Calculated properties

r²SCAN on r²SCAN+rVV10 geometries predicts that a surface O atom (bonded to Si, and to Si of the adsorbate; level with the adsorbate-free surface's top heavy atom) beside the adsorbed product of the step O-H* + SiH(NMe2)3 → O-Si(NMe2)3* + H2 on hydroxylated α-cristobalite SiO2(101) (single silanols, 4.9 OH/nm²) (adsorption density 0.61 nm⁻²) (remark: the product may have lower forms) has an O Bader charge (ground state) of -1.63 e and a Bader charge of O with the core hole (hole charge included) of -0.91 e.